FeGa in Pm-3m, no. 221, Pb replacing Ga (Pb_Ga), 1/16 substitution; DFT (r2SCAN) (remark: doubtful); total spin magnetic moment of the cell 37.8 μB
MgCdSSe in P3m1, no. 156, neutral vacancy on the Mg sublattice (V_Mg), cell size N_atoms = 36; DFT (LDA) (remark: doubtful); total spin magnetic moment of the cell 0.237 μB; largest single-site spin moment (m_max) 0.055 μB
YScSiO5 in C2, Cl substituting for O (site 3 of 10), 1 in 20; DFT (PBEsol); total spin magnetic moment of the cell 1 μB; largest single-site spin moment (m_max) 0.223 μB
wurtzite AlN in P63mc, no. 186, Ge replacing Al (Ge_Al), 1/18 substitution; mBJ; total spin magnetic moment of the cell 1 μB; largest single-site spin moment (m_max) 0.226 μB
L21 Co2FeSi, Ge replacing Si (Ge_Si), 25% Ge doping; LDA (VWN); total spin magnetic moment of the cell 20.53 μB; largest single-site spin moment (m_max) 2.677 μB
Ta2O5 in Cmmm, N substituting for O (site 2 of 3), 20% N; DFT (PBE) (remark: doubtful: the moment doesn't fit the electron count, so bands are partly filled on this k-mesh); total spin magnetic moment of the cell 0.837 μB; largest single-site spin moment (m_max) 0.393 μB
Mg2CdZn3S6 in P3m1, neutral Mg vacancy (site 2 of 2), 36-atom cell; DFT (PBE) (remark: doubtful: the moment doesn't fit the electron count, so bands are partly filled on this k-mesh); total spin magnetic moment of the cell 1.735 μB; largest single-site spin moment (m_max) 0.210 μB
GeSiN2O in Cm, no. 8, neutral vacancy on the Ge sublattice (V_Ge), cell size N_atoms = 30; DFT (PBE); total spin magnetic moment of the cell 4.001 μB
Li3PO4 in P-43n, no. 218, Pb replacing Li (Pb_Li), 1/12 substitution; DFT (r2SCAN); total spin magnetic moment of the cell 1 μB; largest single-site spin moment (m_max) 0.602 μB
cubic RbMgF3, Sr replacing Rb (Sr_Rb), 12.5% Sr doping; PW91 (remark: doubtful); total spin magnetic moment of the cell 0.032 μB; largest single-site spin moment (m_max) 0.000 μB
Mg2CdZnO4 in P4/mmm, P substituting for O (next to 2 Cd and 4 Mg), 1 in 16; PBE+D3(BJ) (remark: doubtful); total spin magnetic moment of the cell 0.259 μB; largest single-site spin moment (m_max) 0.071 μB
ordered InP0.5As0.5 in P-4m2, no. 115, Pb replacing In (Pb_In), 6.25% Pb doping; hybrid DFT (HSE06); total spin magnetic moment of the cell 0.999 μB; largest single-site spin moment (m_max) 0.055 μB